DFT results

| Crystal | Case | Functional | Remark | Result |
|---|---|---|---|---|
| H interstitial in low-density amorphous InGaZnO4 (5.24 g/cm³) | independent structural model 5 with 168 atoms | HSE06 (relaxed in HSE06) + transition-state theory with r2SCAN prefactors | a learned potential made the glass; the activation energy is too high, to judge by measurements | activation energy of the defect's diffusivity (charge +1, 100 to 400 °C) 1.01 eV; log10 of the diffusivity's Arrhenius prefactor in cm²/s (charge +1, 100 to 400 °C) -2.1 |
| oxygen vacancy in amorphous In–Ga–Zn–O (In:Ga:Zn = 5:1:3) | independent structural model 3 with 168 atoms | HISS + transition-state theory with r2SCAN prefactors | a learned potential made the glass; not checked against measurements | activation energy of the defect's diffusivity (charge +2, 100 to 400 °C) 1.70 eV; log10 of the diffusivity's Arrhenius prefactor in cm²/s (charge +2, 100 to 400 °C) -0.1 |
| hydrogen interstitial (H_i) in a-In-Ga-Zn-O with In:Ga:Zn = 1:1:4 | independent structural model 3 with 156 atoms | DD-PBE0 + transition-state theory with r2SCAN prefactors | a learned potential made the glass; the activation energy is too high, to judge by measurements | activation energy of the defect's diffusivity (charge +1, 100 to 400 °C) 1.07 eV; log10 of the diffusivity's Arrhenius prefactor in cm²/s (charge +1, 100 to 400 °C) -1.9 |
| interstitial H in amorphous In-Ga oxide (In:Ga = 2:1) | 180-atom sample no. 1 | DD-PBE0 + transition-state theory with r2SCAN prefactors | a learned potential made the glass; the activation energy is too high, to judge by measurements | activation energy of the defect's diffusivity (charge +1, 100 to 400 °C) 1.24 eV; log10 of the diffusivity's Arrhenius prefactor in cm²/s (charge +1, 100 to 400 °C) -1.6 |
| a-In-Ga-O (In:Ga = 1:5) containing an H_i defect | independent structural model 4 with 180 atoms | DD-PBE0 + transition-state theory with r2SCAN prefactors | a learned potential made the glass; the activation energy is too high, to judge by measurements | activation energy of the defect's diffusivity (charge +1, 100 to 400 °C) 1.39 eV; log10 of the diffusivity's Arrhenius prefactor in cm²/s (charge +1, 100 to 400 °C) -0.9 |
| oxygen vacancy in amorphous In–Ga–Zn–O (In:Ga:Zn = 1:3:6) | independent structural model 1 with 154 atoms | HISS + transition-state theory with r2SCAN prefactors | a learned potential made the glass; not checked against measurements | activation energy of the defect's diffusivity (charge +2, 100 to 400 °C) 2.02 eV; log10 of the diffusivity's Arrhenius prefactor in cm²/s (charge +2, 100 to 400 °C) -1.1 |
| interstitial H in amorphous In-Ga-Zn oxide (In:Ga:Zn = 3:1:2) | 168-atom sample no. 5 | HISS + transition-state theory with r2SCAN prefactors | a learned potential made the glass; the activation energy is too high, to judge by measurements | activation energy of the defect's diffusivity (charge +1, 100 to 400 °C) 1.19 eV; log10 of the diffusivity's Arrhenius prefactor in cm²/s (charge +1, 100 to 400 °C) -1.4 |
| interstitial H in amorphous In-Ga oxide (In:Ga = 1:2) | 180-atom sample no. 4 | HISS + transition-state theory with r2SCAN prefactors | a learned potential made the glass; the activation energy is too high, to judge by measurements | activation energy of the defect's diffusivity (charge +1, 100 to 400 °C) 1.61 eV; log10 of the diffusivity's Arrhenius prefactor in cm²/s (charge +1, 100 to 400 °C) -1.7 |
| hydrogen interstitial (H_i) in a-In-Ga-Zn-O with In:Ga:Zn = 1:1:2 | sample average | HSE06 (relaxed in HSE06) + transition-state theory with r2SCAN prefactors | a learned potential made the glass; the activation energy is too high, to judge by measurements | activation energy of the defect's diffusivity (charge +1, 100 to 400 °C) 1.21 eV |
| V_O in a-In2O3 | independent structural model 1 with 180 atoms | HSE06 + transition-state theory with r2SCAN prefactors | a learned potential made the glass; not checked against measurements; corrected for the glass's own relaxation; a lower path may be missing | activation energy of the defect's diffusivity (charge +2, 100 to 400 °C) 0.85 eV; log10 of the diffusivity's Arrhenius prefactor in cm²/s (charge +2, 100 to 400 °C) -1.6 |
| a-In-Zn-O (In:Zn = 1:1) containing an H_i defect | independent structural model 5 with 162 atoms | HSE06 + transition-state theory with r2SCAN prefactors | a learned potential made the glass; the activation energy is too high, to judge by measurements | activation energy of the defect's diffusivity (charge +1, 100 to 400 °C) 1.35 eV; log10 of the diffusivity's Arrhenius prefactor in cm²/s (charge +1, 100 to 400 °C) -0.7 |
| hydrogen interstitial (H_i) in a-In-Ga-Zn-O with In:Ga:Zn = 2:1:3 | sample average | HISS + transition-state theory with r2SCAN prefactors | a learned potential made the glass; the activation energy is too high, to judge by measurements | activation energy of the defect's diffusivity (charge +1, 100 to 400 °C) 1.39 eV |
| an O vacancy in amorphous In-Ga-Zn oxide (In:Ga:Zn = 5:1:6) | mean over samples | HSE06 (relaxed in HSE06) + transition-state theory with r2SCAN prefactors | a learned potential made the glass; not checked against measurements | activation energy of the defect's diffusivity (charge +2, 100 to 400 °C) 1.24 eV |
| missing oxygen atom in amorphous In-Zn oxide with an In-to-Zn atomic ratio of 1:3 | independent structural model 4 with 153 atoms | HSE06 (relaxed in HSE06) + transition-state theory with r2SCAN prefactors | a learned potential made the glass; not checked against measurements | activation energy of the defect's diffusivity (charge +2, 100 to 400 °C) 1.10 eV; log10 of the diffusivity's Arrhenius prefactor in cm²/s (charge +2, 100 to 400 °C) -3.0 |
| missing oxygen atom in amorphous In-Ga oxide with an In-to-Ga atomic ratio of 1:1 | independent structural model 1 with 180 atoms | r2SCAN + transition-state theory | a learned potential made the glass; not checked against measurements | activation energy of the defect's diffusivity (charge +2, 100 to 400 °C) 1.35 eV; log10 of the diffusivity's Arrhenius prefactor in cm²/s (charge +2, 100 to 400 °C) -1.7 |
| a-In-Zn-O (In:Zn = 2:1) containing an H_i defect | independent structural model 2 with 168 atoms | DD-PBE0 + transition-state theory with r2SCAN prefactors | a learned potential made the glass; the activation energy is too high, to judge by measurements | activation energy of the defect's diffusivity (charge +1, 100 to 400 °C) 1.37 eV; log10 of the diffusivity's Arrhenius prefactor in cm²/s (charge +1, 100 to 400 °C) -0.6 |
| a-Ga-Zn-O (Ga:Zn = 2:1) containing an H_i defect | independent structural model 2 with 168 atoms | HSE06 (relaxed in HSE06) + transition-state theory with r2SCAN prefactors | a learned potential made the glass; the activation energy is too high, to judge by measurements | activation energy of the defect's diffusivity (charge +1, 100 to 400 °C) 1.12 eV; log10 of the diffusivity's Arrhenius prefactor in cm²/s (charge +1, 100 to 400 °C) -1.7 |
| hydrogen interstitial (H_i) in a-In-Ga-Zn-O with In:Ga:Zn = 4:2:3 | independent structural model 2 with 168 atoms | r2SCAN + transition-state theory | a learned potential made the glass; the activation energy is too high, to judge by measurements | activation energy of the defect's diffusivity (charge +1, 100 to 400 °C) 1.47 eV; log10 of the diffusivity's Arrhenius prefactor in cm²/s (charge +1, 100 to 400 °C) -0.6 |
| a-Ga-Zn-O (Ga:Zn = 1:5) containing an H_i defect | independent structural model 4 with 150 atoms | HISS + transition-state theory with r2SCAN prefactors | a learned potential made the glass; the activation energy is too high, to judge by measurements | activation energy of the defect's diffusivity (charge +1, 100 to 400 °C) 1.06 eV; log10 of the diffusivity's Arrhenius prefactor in cm²/s (charge +1, 100 to 400 °C) -1.5 |
| oxygen vacancy in amorphous In–Ga–Zn–O (In:Ga:Zn = 2:3:1) | independent structural model 1 with 174 atoms | HSE06 (relaxed in HSE06) + transition-state theory with r2SCAN prefactors | a learned potential made the glass; not checked against measurements | activation energy of the defect's diffusivity (charge +2, 100 to 400 °C) 1.69 eV; log10 of the diffusivity's Arrhenius prefactor in cm²/s (charge +2, 100 to 400 °C) -0.9 |
| an O vacancy in amorphous In-Ga-Zn oxide (In:Ga:Zn = 3:2:1) | 174-atom sample no. 1 | HSE06 + transition-state theory with r2SCAN prefactors | a learned potential made the glass; not checked against measurements | activation energy of the defect's diffusivity (charge +2, 100 to 400 °C) 1.50 eV; log10 of the diffusivity's Arrhenius prefactor in cm²/s (charge +2, 100 to 400 °C) -0.2 |